Simulation summary

| crystal | case | method | remark | result |
|---|---|---|---|---|
| gaseous CBr2I | name: dibromoiodomethyl radical | PBE0-D3(BJ)//ωB97X-D3(BJ) | not checked against measurements | vertical ionization energy 7.88 eV; vertical electron affinity 1.04 eV; adiabatic electron affinity 2.22 eV; anion vertical detachment energy 3.11 eV |
| gaseous ReMe3 | name: trimethylrhenium | CCSD(T)//ωB97X-D3(BJ) | - | vertical ionization energy 6.58 eV |
| gaseous Co(CO)(NO)(SMe2) | name: carbonyl(dimethyl sulfide)(nitrosyl)cobalt | r2SCAN-D4//ωB97X-D3(BJ) | not checked against measurements | vertical ionization energy 6.96 eV; adiabatic ionization energy 6.93 eV; adiabatic electron affinity 0.79 eV |
| gaseous MnMe2 | name: dimethylmanganese | B2GP-PLYP-D3(BJ)//ωB97X-D3(BJ) | - | vertical ionization energy 8.61 eV |
| gaseous Re(OH)3 | name: trihydroxorhenium | CCSD(T)//ωB97X-D3(BJ) | not checked against measurements | vertical ionization energy 7.77 eV; vertical electron affinity 0.45 eV; adiabatic electron affinity 0.70 eV; anion vertical detachment energy 1.66 eV |
| gaseous Pt(CO)2(OH2) | name: aquadicarbonylplatinum | PBE0-D3(BJ)//ωB97X-D3(BJ) | not checked against measurements | vertical ionization energy 8.78 eV; vertical electron affinity 0.48 eV; adiabatic electron affinity (the anion is in loosely held pieces) 1.38 eV; anion vertical detachment energy (the anion is in loosely held pieces) 1.55 eV |
| gaseous MoCpH2 | name: (cyclopentadienyl)dihydridomolybdenum | CCSD(T)//ωB97X-D3(BJ) | not checked against measurements | vertical ionization energy 7.81 eV; adiabatic ionization energy (the cation is rearranged) 6.69 eV; vertical electron affinity 0.85 eV; adiabatic electron affinity 1.16 eV; anion vertical detachment energy 1.31 eV |
| gaseous GaEt2 | name: diethylgallium | r2SCAN-D4//ωB97X-D3(BJ) | not checked against measurements | vertical ionization energy 6.84 eV; adiabatic ionization energy 5.85 eV; vertical electron affinity 0.57 eV; adiabatic electron affinity 0.96 eV; anion vertical detachment energy 1.20 eV |
| gaseous As(SH) | name: (sulfanyl)arsenic | r2SCAN-D4//ωB97X-D3(BJ) | not checked against measurements | vertical ionization energy 8.32 eV; adiabatic ionization energy 8.24 eV; vertical electron affinity 1.22 eV; adiabatic electron affinity 1.29 eV; anion vertical detachment energy 1.31 eV |
| gaseous InBr3 | name: indium tribromide | B2GP-PLYP-D3(BJ)//ωB97X-D3(BJ) | not checked against measurements | vertical ionization energy 10.82 eV; adiabatic ionization energy 10.15 eV; vertical electron affinity 1.28 eV; adiabatic electron affinity 2.42 eV; anion vertical detachment energy 3.33 eV |
| gaseous ZrCl4 | name: zirconium tetrachloride | B2GP-PLYP-D3(BJ)//ωB97X-D3(BJ) | - | vertical ionization energy 11.80 eV |
| gaseous Mo(C4H6) | name: (butadiene)molybdenum | ωB97M-V//ωB97X-D3(BJ) | not checked against measurements; a ground state's spin is unsure | vertical ionization energy 5.99 eV; adiabatic ionization energy 5.70 eV; vertical electron affinity 0.51 eV; adiabatic electron affinity 0.61 eV; anion vertical detachment energy 0.76 eV |
| gaseous InCl2I | name: dichloroiodoindium | CCSD(T)//ωB97X-D3(BJ) | not checked against measurements | vertical ionization energy 10.23 eV; adiabatic ionization energy 9.73 eV; adiabatic electron affinity 2.40 eV |
| gaseous OiPr | name: isopropoxyl radical | CCSD(T)//ωB97X-D3(BJ) | not checked against measurements | vertical ionization energy 10.14 eV; adiabatic ionization energy (the cation is rearranged) 5.66 eV; vertical electron affinity 1.60 eV; anion vertical detachment energy 1.96 eV |
| gaseous FeCpH | name: (cyclopentadienyl)hydridoiron | PBE0-D3(BJ)//ωB97X-D3(BJ) | not checked against measurements | vertical ionization energy 8.03 eV; adiabatic ionization energy (the cation is rearranged) 7.71 eV; vertical electron affinity 0.56 eV; adiabatic electron affinity 0.63 eV; anion vertical detachment energy 0.62 eV |
| gaseous AsFBr | name: bromofluoroarsenic | ωB97M-V//ωB97X-D3(BJ) | not checked against measurements | vertical ionization energy 8.81 eV; adiabatic ionization energy 8.65 eV; vertical electron affinity 1.35 eV |